DFT results

hexagonal La2O3 (P-3m1), vacancy–germanium defect pair (V_{La}–Ge_{La}), charge -1, spin 1/2, about C1 symmetry, nucleus: O with 4 La at 2.37 to 2.48 Å, 2.78 Å from the atom with the most spin by PBEsol on HSE06 geometries (remark: this charge is never the stable one) => ¹⁷O isotropic hyperfine coupling constant -6.70 MHz, axial component of the ¹⁷O hyperfine tensor, (A∥ − A_iso)/2 -16.2 MHz, quadrupolar coupling constant χ of oxygen-17 -1.97 MHz, local spin population from Voronoi analysis 0.105 electrons
α-quartz SiO2 (P3221), Mg on Si's site next to interstitial Li, charge 0, spin 1/2, about C1 symmetry by r²SCAN on HSE06 geometries => summed spin population Σρ(Li) 0.00 electrons, summed spin population Σρ(Mg) -0.01 electrons, summed spin population Σρ(O) 1.02 electrons, summed spin population Σρ(Si) -0.01 electrons
isolated slab with 8 metal-atom layers built from bulk ferroelectric Pca21 HfO2 in the (101) orientation, polar c axis, coverage of 1 HF per 36 Å² on each face by PBEsol on r²SCAN+rVV10 geometries (remark: not checked against measurements; includes the effect of the field from its faces' net charge; it may have no barrier to the lower form; only metastable) => surface excess energy per unit area relative to the parent crystal and gaseous HF at 0 K, averaged over both sides 0.726 J m-2, E_rel w.r.t. monoclinic P21/c bulk and HF(g) at 0 K 266.2 meV per cation
In2O3:I (Ia-3, [I] = 4.8×10²⁰ cm⁻³, 1.04% of O sites), non-SOC calculation, ordered array of neutral impurities, host at its undoped r2SCAN lattice constants by TASK on r²SCAN geometries (remark: the same calculation in HSE06 missed its lab check) => calculated doping-induced change in the separation of the host-like conduction and valence band edges -0.005 eV